{"compound": "MnRhAl", "space_group": "P4/mmm", "system": "(102) surface", "method": "DFT (r2SCAN)", "surface formation energy [J/m^2]": 2.06}
{"compound": "tetragonal CdZr2O2 (cadmium zirconium oxide)", "space_group": "I4/mmm, tetragonal", "system": "(103) surface", "method": "DFT (r2SCAN)", "surface formation energy [J/m^2]": 1.27}
{"compound": "Mo2Si", "space_group": "I4/mcm", "system": "(112) surface", "method": "DFT (r2SCAN)", "surface formation energy [J/m^2]": 2.48}
{"compound": "orthorhombic Ba2SrCu3O7 (barium strontium copper oxide)", "space_group": "Pmmm, orthorhombic", "system": "(112) surface", "method": "DFT (r2SCAN)", "surface formation energy [J/m^2]": 0.92}
{"compound": "orthorhombic AlO(NO3)", "space_group": "Pnma, orthorhombic", "system": "(101) surface", "method": "DFT (r2SCAN)", "surface formation energy [J/m^2]": 0.29}
{"compound": "sulvanite-type Cu3TaSe4(311)", "method": "r2SCAN+rVV10", "remark": "may be polar", "surface formation energy [J/m^2]": 0.79}
{"compound": "orthorhombic MnFe2B (manganese iron boride)", "space_group": "Pnma, orthorhombic", "system": "(201) surface", "method": "DFT (PBEsol)", "surface formation energy [J/m^2]": 3.26}
{"compound": "orthorhombic LiInSnSe4 (lithium indium tin selenide)", "space_group": "I2_12_12_1, orthorhombic", "system": "(110) surface", "method": "DFT (r2SCAN)", "surface formation energy [J/m^2]": 0.33}
{"compound": "hexagonal Zr2Ta2CuC3 (zirconium tantalum copper carbide)", "space_group": "P6_3/mmc, hexagonal", "system": "(10-10) surface", "method": "DFT (r2SCAN)", "surface formation energy [J/m^2]": 1.91}
{"compound": "rhombohedral LiSbF6(2-1-16)", "space_group": "R-3, rhombohedral", "method": "r2SCAN+rVV10", "surface formation energy [J/m^2]": 0.35}
{"compound": "monoclinic InSn3Sb (indium tin antimonide)", "space_group": "C2/m, monoclinic", "system": "(001) surface", "method": "r2SCAN+rVV10", "surface formation energy [J/m^2]": 0.73}
{"compound": "Ni4Pd3Cu", "space_group": "P4mm", "system": "(102) surface", "method": "DFT (r2SCAN)", "surface formation energy [J/m^2]": 1.92}
{"compound": "Fe6CoRh2", "space_group": "I4/mmm", "system": "(105) surface", "method": "DFT (r2SCAN)", "surface formation energy [J/m^2]": 2.58}
{"compound": "cubic Hf-Ru compound HfRu3(211)", "space_group": "Pm-3m, cubic", "method": "DFT (r2SCAN)", "surface formation energy [J/m^2]": 2.46}
{"compound": "Ca2MnRuO6", "space_group": "P21/c", "system": "(112) surface", "method": "DFT (r2SCAN)", "surface formation energy [J/m^2]": 1.32}
{"compound": "rhombohedral V-Tc-Mn-Ru compound V3Tc3MnRu(10-10)", "space_group": "R-3m, rhombohedral", "method": "DFT (r2SCAN)", "surface formation energy [J/m^2]": 3.10}
{"compound": "hexagonal Zr2N2Te(10-10)", "space_group": "P6_3/mmc, hexagonal", "method": "r2SCAN+rVV10", "surface formation energy [J/m^2]": 1.05}
{"compound": "monoclinic Li6Mn2ON2S(010)", "space_group": "Pc, monoclinic", "method": "DFT (r2SCAN)", "surface formation energy [J/m^2]": 0.86}
{"compound": "orthorhombic K3MoN3 (potassium molybdenum nitride)", "space_group": "Cmcm, orthorhombic", "system": "(111) surface", "method": "DFT (r2SCAN)", "surface formation energy [J/m^2]": 0.77}
{"compound": "MnHfO3", "space_group": "R-3", "system": "(10-17) surface", "method": "DFT (r2SCAN)", "surface formation energy [J/m^2]": 0.89}
{"compound": "AgAuNb4Br4F24", "space_group": "P-1", "system": "(02-1) surface", "method": "r2SCAN+rVV10", "surface formation energy [J/m^2]": 0.16}
{"compound": "orthorhombic AgHg2InTe4 (silver mercury indium telluride)", "space_group": "Pmn2_1, orthorhombic", "system": "(120) surface", "method": "r2SCAN+rVV10", "remark": "perhaps lowered by a distortion", "surface formation energy [J/m^2]": 0.29}
{"compound": "cubic Hf-Mn-Co compound Hf4MnCo3(110)", "space_group": "Im-3m, cubic", "method": "r2SCAN+rVV10", "surface formation energy [J/m^2]": 2.39}
{"compound": "CoRu", "space_group": "P63/mmc", "system": "(20-23) surface", "method": "DFT (r2SCAN)", "surface formation energy [J/m^2]": 2.50}